cubic SrRuO3 (Pm-3m) was studied in LDA+SOC, where its magnetization M equals 0.23 Bohr magnetons per atom. Measurements on SrRuO3 (perovskite) find a saturation moment per atom of 0.32 μB (approximate, ground state). a MoSn₂O₆(001) slab (P4₂/mnm, tetragonal) (thickness t = 19.4 Å) was studied in HISS, where its magnetization M equals 0.11 Bohr magnetons per atom. a BiMnSe₃(010) slab (P2₁/m, monoclinic) (thickness t = 7.3 Å) was studied in MS1, where its magnetization M equals 0.60 Bohr magnetons per atom. Within hybrid DFT (HSE06), a FeRhCoGa(110) slab (F4̄3m, cubic) (thickness t = 6.2 Å) is found to have a magnetization M of 1.30 Bohr magnetons per atom. Within DFT (r2SCAN), a CoCuO₃(112̄0) slab (R3̄, rhombohedral) (thickness t = 9.7 Å) is found to have a magnetization M of 0.30 Bohr magnetons per atom. A (101̄0)-oriented slab of MnNi₅ (thickness ≈ 7 Å, indexed as {11-20} in the underlying hexagonal cell, Co substituted for the outermost Ni) was studied in DFT-PBEsol, where its magnetization M equals 1.47 Bohr magnetons per atom. a LaFeSi₂(112̄0) slab (R3̄m, rhombohedral) (thickness t = 7.8 Å) was studied in v2-sregTM, where its magnetization M equals 0.38 Bohr magnetons per atom. LiNd₂O₃H (Immm, orthorhombic) was studied in HISS, where its magnetization M equals 0.86 Bohr magnetons per atom. Co₂Pt₅Ni₃ (C2/m, monoclinic) was studied in OFR2, where its magnetization M equals 0.80 Bohr magnetons per atom. The (110) surface of Mn2As2O7 (C2/m) (5.2 Å film) was studied in HSE12 (remark: not the ground state), where its magnetization M equals 0.91 Bohr magnetons per atom. Within PBEsol+U, an AlB2-type gadolinium diboride(112̄0) slab (thickness t = 8.2 Å) is found to have a magnetization M of 2.40 Bohr magnetons per atom. A (101̄0)-oriented slab of SmCd₂ (around 9 angstroms thick, outermost cadmium swapped out for lithium) was studied in PBEsol+U+SOC, where its magnetization M equals 2.10 Bohr magnetons per atom.